First-principles data

- the (301)[010] symmetric tilt grain boundary in β-Sn: r²SCAN (remark: r2SCAN puts another bulk phase lower; may depend on the cell's size) closest Sn-Sn contact distance 2.97 Å